Computed values

trigonal In₂AlP₃ (#156) / DFT (PBEsol) / second-order elastic constant C33 137.7 GPa / second-order elastic constant C44 31.37 GPa / ν (Hill average) 0.288 / Vickers hardness H_V from an empirical formula 5.403 GPa / longitudinal acoustic velocity (polycrystalline average) 5.422 km s⁻¹ / polycrystalline transverse sound velocity 2.958 km s⁻¹
rhombohedral Al₄P₂AsSb (#160) / DFT (PBEsol) / second-order elastic constant C33 142.5 GPa / second-order elastic constant C44 33.30 GPa / ν (Hill average) 0.272 / Vickers hardness H_V from an empirical formula 5.835 GPa / longitudinal acoustic velocity (polycrystalline average) 6.116 km s⁻¹ / polycrystalline transverse sound velocity 3.421 km s⁻¹